First-principles data

1. the reaction SiHCl3* → SiCl3* + H* on Si-terminated NbSi2(10-12) precovered with 7.8 CH3 per nm², 1.53 nm² cell: rev-vdW-DF2 (remark: this method missed its lab check on clean surfaces' barriers; the surface itself rearranges; the layer rearranges into a higher form than its reference, and a lower one may exist; may include a further rebuilding of the surface; the saddle is mainly another motion than the bond's breaking) activation energy (E_a) relative to the adsorbed reactant state 1.11 eV, E_a,app (from the gas-phase reactant) 0.78 eV
2. single silver adatom at an A-type step, with its square microfacet, on Pt(111): RPBE (remark: the same calculation in r2SCAN+rVV10 missed its lab check on metal adatoms) adatom adsorption energy at the lower step edge, referenced to the isolated atom (negative if bound) -2.504 eV
3. a Ga vacancy with added 3 H near the interface of amorphous SiO2 on amorphous InGaZnO4, 2.6 Å into the amorphous InGaZnO4 from interface 1: HSE (remark: one site in one model; the passivant doesn't stay bonded at the defect; this method missed its lab check) isotropic part of the 17O hyperfine tensor at the atom with the largest spin, charge state +5 -45.8 MHz
4. single indium adatom supported on monolayer HfS₂ in the 1T phase: transition-state theory on PBEsol with r2SCAN+rVV10's prefactor (remark: the same calculation in r2SCAN+rVV10 missed its lab check on barriers) adatom hop rate per path along the easy diffusion direction at 25 °C 7.2e+09 s⁻¹, adatom hop rate per path along the easy diffusion direction at 100 °C 2e+10 s⁻¹
5. CH₂C(CH₂)NCH* → CH₂C(CH₂)N* + CH* on the Ni/Si-terminated NiSi(010) surface (b < a < c): rev-vdW-DF2 (remark: not checked against measurements) reaction energy relative to isolated adsorbed species, without coadsorbate interactions -0.54 eV
6. zircon-type HfSiO₄, tin substitutional on hafnium, charge +1, spin 1/2, about C1 symmetry, nucleus: Si with 4 O at 1.61 to 1.66 Å, 2.94 Å from the atom with the most spin: PBEsol on HSE06 geometries ∫(ρ↑ − ρ↓) dV over the atom's Voronoi cell -0.003 electrons
7. CHOH* → HCO* + H* step on a θ-CuAl₂(101) slab with mixed Al/Cu termination: optB88-vdW//rev-vdW-DF2 (remark: not checked against measurements; the surface itself rearranges) reaction energy relative to isolated adsorbed species, without coadsorbate interactions -0.61 eV
8. amorphous In-Ga-Zn-O (In:Ga:Zn = 10:1:1), O atom (neighbours In at 2.12 Å (which has 5 O), In at 2.13 Å (6 O), In at 2.22 Å (4 O), In at 2.52 Å (6 O); 3.56 Å from the defect) at an O vacancy holding one H (charge -1; as H on metal; the missing O was bonded to 3 In; nearest metals In at 1.8 Å, In at 2.2 Å, In at 2.2 Å, In at 2.9 Å and In at 3.6 Å): LAK on r2SCAN geometries (remark: such values missed their lab check; a learned potential made the glass; it may ionize in a larger cell; metals trap two of the electrons, and in HSE06 such forms are almost never as stable as charge +1) NQCC C_Q for ¹⁷O 1.71 MHz, η_Q 0.53
9. beta-Ga2O3 [C2/m], F on O's site next to Zn on Ga's site, charge +1, spin 1/2, on the Ga site with 4 O at a mean 1.84 Å and the O site with 3 Ga at a mean 1.91 Å, about C1 symmetry, nucleus: Ga with 6 O at 1.92 to 2.07 Å, 2.03 Å from the atom with the most spin: r2SCAN on HSE06 geometries ∫(ρ↑ − ρ↓) dV over the atom's Voronoi cell -0.005 electrons
10. atomic boron incorporated interstitially just below the Sc-terminated (010) facet of ScSi, with c < a < b, 1.7 boron atoms per square nanometre, lowest-energy site from 2.15 to 4.3 Å beneath the surface: r2SCAN+rVV10 on rescaled rev-vdW-DF2 geometries (remark: the same calculation in rev-vdW-DF2 missed its lab check on pure metals) absorption energy of B relative to BH₃(g) − 3/2 H₂(g) (negative = exothermic) 0.44 eV, energy referenced to boron adsorbed on the surface -0.17 eV
11. amorphous In-Ga-Zn-O (In:Ga:Zn = 3:1:1), In atom (bonded to 6 O; 3.51 Å from the defect) at an O vacancy holding one H (charge -1; as H on metal; the missing O was bonded to 2 In, 1 Ga and 1 Zn; nearest metals Zn at 2.0 Å, Ga at 2.1 Å, In at 2.3 Å, In at 2.5 Å and In at 3.2 Å): HSE06 on r2SCAN geometries (remark: such values missed their lab check, which had only other elements; a learned potential made the glass; it may ionize in a larger cell; metals trap two of the electrons, and in HSE06 such forms are almost never as stable as charge +1) ¹¹⁵In quadrupolar coupling constant C_Q 247 MHz
12. bilayer of boron phosphide on MoSSe (Se-Mo-S from the bottom) in AbA Ba stacking, stacking written from the bottom layer up, anion sites capitalized, lattice mismatch fully accommodated by strain: HSE06 on r2SCAN+rVV10 geometries (remark: not checked against measurements) E_v(K) vs. top-surface vacuum level -5.490 eV, proportion of the valence-band-edge state localised in layer 1 from the bottom 1 %, proportion of the valence-band-edge state localised in layer 2 from the bottom 99 %, conduction band minimum at K relative to the top vacuum level -4.212 eV, contribution of layer 1 from the bottom to the conduction band minimum 100 %, contribution of layer 2 from the bottom to the conduction band minimum 0.00 %
13. tetragonal SrTiO₃, vacancy-aluminum pair (Va_O–Al_Ti), charge +2, spin 1/2, on the O site with 4 Sr and 2 Ti at a mean 2.49 Å, about C1 symmetry, nucleus: Sr with 11 O at 2.64 to 2.80 Å, 2.67 Å from the atom with the most spin: PBEsol on HSE06 geometries (remark: some of the distortion may be the host's own; the isotropic part lacks core polarization) ⁸⁷Sr Fermi contact constant a 3.63 MHz, axial hyperfine constant b(⁸⁷Sr) (with A∥ = a + 2b) 0.23 MHz
14. non-crystalline SiO₂ bearing 4.1 surface OH groups per nm², reaction (O)2Zr(C5H5)(NMe2)* + H2O → (O)2Zr(C5H5)(OH)* + HNMe2 (co-reactant's ligand exchange; following O-H* + ZrCp(NMe2)3 → O-Zr(C5H5)(NMe2)2* + HNMe2 and then O-H* + O-Zr(C5H5)(NMe2)2* → (O)2Zr(C5H5)(NMe2)* + HNMe2; the grafted Zr is bonded to two O of the surface), in-plane supercell area of 1.45 nm²: transition-state theory on RPBE//r2SCAN+rVV10 (remark: r2SCAN+rVV10 missed its lab check on barriers; a higher saddle may lie on the way; one patch of a glass that a learned potential made; the reference surface relaxed to a lower form) log10(k_f/s⁻¹) at 300 °C starting from the adsorbed pre-reaction complex 5.0, log10(k_f/s⁻¹) at 400 °C starting from the adsorbed pre-reaction complex 5.8
15. wurtzite BeO [P63mc], P on Be's site, charge +1, no free-carrier scattering, 1e20 defects/cm³: PBEsol (partly with r2SCAN force constants) + T-matrix and Boltzmann transport (remark: the same calculation in r2SCAN missed its lab check on dopants that give free carriers; the defect's scattering is probably a little low; from a small supercell, whose images affect the defect strongly; rough, as an atom is too loosely held to be harmonic) average inverse phonon lifetime due to defects at 3 THz 32 ns⁻¹, average inverse phonon lifetime due to defects at 4 THz 230 ns⁻¹, average inverse phonon lifetime due to defects at 6 THz 70 ns⁻¹, average inverse phonon lifetime due to defects at 8 THz 110 ns⁻¹, average inverse phonon lifetime due to defects at 12 THz 150 ns⁻¹, average inverse phonon lifetime due to defects at 16 THz 170 ns⁻¹
16. initially bare TiN(100), then modified (N replaced by 3 Cl: 2.8 per nm²), recoil ejection of TiCl2 from the surface, kick along the outward normal to the group TiCl2 as a whole with ligands that it shared with its neighbours, which has 3 Ti-N and 5 Cl-Ti bonds to the surface and whose Ti lies 2.69 Å below the highest atom, 0.71 nm² cell at 0 K, one trajectory after a recoil of 11.29 eV: r2SCAN molecular dynamics maximum retarding force on the recoiling TiCl₂ fragment 5.12 eV/Å, vertical displacement of TiCl₂ at maximum force 0.570 Å, off-normal angle of the TiCl₂ trajectory as it gets clear of the surface 62 deg, tangential translational energy of the TiCl₂ fragment as it breaks free of the surface 1.62 eV, rotational and vibrational kinetic energy of TiCl₂ on leaving the surface 1.04 eV, kinetic energy of the substrate when the TiCl₂ group clears the surface 1.15 eV
17. transfer of an H atom from adsorbed Mo((CH₃)₃CN)2(N(CH₃)₂)2 to the Mo(321) surface, giving Mo((CH₃)₃CN)2(CH₃NCH₂)(N(CH₃)₂)* + H*, with 5.4 Si atoms per nm² already adsorbed, in-plane cell area 1.67 nm²: optB88-vdW//rev-vdW-DF2 (remark: the same calculation in rev-vdW-DF2 missed its lab check on clean surfaces' barriers; the clean surface's value is doubtful) transition-state destabilisation relative to the clean surface, both energies referenced to the gas (positive = less stable) 1.77 eV
18. Ru [P63/mmc], adsorbed atomic S on the (0001) surface, unreconstructed, with the B step (close-packed, with a triangular microfacet), on the vicinal (01-19) surface with terraces 10.5 Å wide on average, between A and B steps in turn, one S per 8.1 Å of step, with S at the step, bonded to 1 Ru of the step's foot, 2 Ru of the terrace and 2 Ru of the step's edge: GGA-PBEsol (remark: converged only to about 0.04 eV) work-function shift Δφ with respect to the clean surface -0.02 eV
19. fluorinated monoclinic HfO₂(1̄11) at a coverage of 18.3 F nm⁻², one impact of a neutral 50 eV Ne atom, normal incidence, aim point 0.1 Å from the highest-lying Hf, line–atom distances 0.54 Å (F, 1.8 Å above top) and 0.10 Å (Hf, at top), 0 K slab, at the peak of the force on the projectile: PBEsol on r2SCAN geometries (remark: not checked against measurements; one trajectory, not a mean) E_pot relative to the resting slab plus the isolated projectile 18.89 eV
20. a-In-Zn-O (cation ratio In:Zn = 2:1), O atom (bonded to 3 In and 1 Zn; 3.15 Å from the defect) at an O vacancy (charge 0; the missing O was bonded to 3 In; nearest metals In at 1.6 Å, In at 2.0 Å, In at 2.1 Å, Zn at 3.6 Å and Zn at 3.6 Å): LAK on r2SCAN geometries (remark: such values missed their lab check; a learned potential made the glass) NQCC C_Q for ¹⁷O 3.38 MHz
21. splitting of surface-bound CH₃OH into surface-bound CH₃O and one hydrogen adatom on iridium (111) precovered with methylcyclopentadienyl at an areal density of 1.9 nm⁻², in-plane cell area 1.61 nm²: rev-vdW-DF2 (remark: not checked against measurements) reaction energy relative to isolated adsorbed species, without coadsorbate interactions 0.06 eV
22. a Ga dangling bond (backed by three N) with added Cl near the interface of SiO2 on GaN(1-100), 0.6 Å into the GaN from interface 1: HISS (remark: one site in one model; the site was built around H, so may be tight; a lower structure may be missing; not checked against measurements) defect passivation energy with a reservoir of Cl₂ molecules and a mid-gap Fermi level in GaN (negative for an exothermic reaction) -0.60 eV, passivation energy E_pass (HCl in, 1/2 H₂ out, negative = exothermic) at midgap Fermi level of GaN 0.42 eV
23. InGaZnO4 [P2/m], Mg on Zn's site next to W on In's site, Ga and Zn ordered in rows, charge +1, spin 1, on the In site with 6 O at a mean 2.19 Å, about C1 symmetry, nucleus: In with 6 O at 2.14 to 2.24 Å, 3.34 Å from the atom with the most spin, mean of 2 alike: PBEsol on HSE06 geometries (remark: sensitive to the k-mesh) ¹¹⁵In nuclear quadrupole coupling constant 149 MHz, ∫(ρ↑ − ρ↓) dV over the atom's Voronoi cell 0.027 electrons
24. NiAl [Pm3̄m], randomly placed Hf atoms on Al sites, 24% of Al sites, equivalent to 11.8 per 100 total lattice sites: GGA-PBEsol (remark: not fully relaxed) Fermi-level DOS per atom 0.47 states/(eV atom)